Calculated properties

Compound  System  Functional  Substitutional energy [eV]
CuAu-type IrNb  Ta(Nb), 1 out of 16  DFT-PBEsol  -0.14